| Compound | Case | Method | Remark | Result |
|---|---|---|---|---|
| MoO2I2 adsorbed on Mo(110) precovered with 23.2 B per nm² | 1.12 nm² cell | rev-vdW-DF2 | - | q_Bader(ads) -0.54 e; adsorption-induced work function shift Δφ -0.56 eV; top harmonic vibrational frequency of the adsorbed species 990 cm⁻¹ |
| Be-doped Al₀.₆₇Sc₀.₃₃N in the planar-constrained layered hexagonal phase (12.5% cation substitution, compensating vacancies at 4.17% of N sites) | stress-free, one quasi-random Al26Sc16Be6N46 cell | PBEsol | not checked against measurements | energy referenced to the wurtzite polymorph 72.8 meV per formula unit |
| clean (100)-oriented TiN surface | surface N atom (bonded to 5 Ti, and to Ga of the adsorbate; 0.1 Å above the adsorbate-free surface's top heavy atom) beside intact adsorbed GaEt3, coverage 0.86 per nm² | RPBE ΔSCF on r2SCAN+rVV10 geometries | its lab check passed, but had no case like this | N 1s core-electron binding energy (CEBE) from E_F on a scale anchored to one measured line 397.17 eV; N 1s relative binding energy (substrate line set to zero) -0.05 eV |
| gas-phase reaction AlH(CH3)2 → Al(CH3) + CH4 | - | ωB97M(2)//PBE0-D3(BJ) | the same calculation in ωB97M-V missed its lab check on main-group barriers | activation enthalpy at 298 K (one step) 319.1 kJ/mol |